r²SCAN+rVV10 predicts that a surface Si atom (bonded to 3 Si, and to O of the adsorbate; 4.2 Å below the adsorbate-free surface's top heavy atom; one of 4 alike) beside reacted RuO4 (split into O2Ru (on Si) and 2 × O (on Si)) on Si(100)-(2×1) with every dimer capped by one OH and one H, the OH groups aligned on one side of the row (adsorption density 0.85 nm⁻²) (remark: other products may be lower) has a shortest bond length Si-Si of 2.27 Å, a longest bond length Si-Si of 2.36 Å and a bond length Si-O (to the adsorbate) of 1.71 Å.
r²SCAN+rVV10 predicts that a surface Si atom (bonded to 2 Si and 4 Ti, and to Pt of the adsorbate; level with the adsorbate-free surface's top heavy atom; one of 2 alike) beside reacted Pt(MeCp)Me3 (split into C3H9Pt (on Si and Ti) and C6H7 (on Ti)) on bare C54-phase TiSi₂(001) (adsorption density 0.64 nm⁻²) (remark: the thin slab distorts; the surface is metastable, as it has a lower form; other products may be lower) has a shortest bond length Si-Si of 2.48 Å, a longest bond length Si-Si of 2.60 Å, a shortest bond length Si-Ti of 2.55 Å, a longest bond length Si-Ti of 2.87 Å and a bond length Si-Pt (to the adsorbate) of 2.47 Å.